First-principles data

Task: estimate the DFT-PBEsol result for the MnPdS2 (11-20) surface (R-3m) (d_slab = 9.3 Å).
Answer: surface energy 0.67 J/m²